Simulation summary

gas-phase reaction MoO2Cl2 + PH3 → MoO2(PH2)Cl + HCl; PBE0-D3(BJ)//ωB97X-D3(BJ) (remark: the same calculation in ωB97M-V missed its lab check on transition metals' reaction enthalpies); reaction enthalpy at 298 K 73.3 kJ/mol